Calculated properties

ZrRu2Sn (Fm-3m), +1% biaxial strain in the (001) plane, other dimensions held | HSE06 (remark: doubtful) | calculated band gap: 0.40 eV